fluorite-type O$_2$Si by DFT (PBEsol) → energy relative to the P1 phase 1053 meV per atom